First-principles data

- wurtzite GaN (P63mc), Mn on Ga's site next to Sc on Ga's site, charge +2, spin 1, about Cs symmetry, nucleus: Mn with 4 N at 1.78 to 1.81 Å, part of the defect and with the most spin: HSE06 (remark: not checked against measurements) quadrupole coupling eQVzz/h of ⁵⁵Mn 7.32 MHz, field-gradient asymmetry η 0.23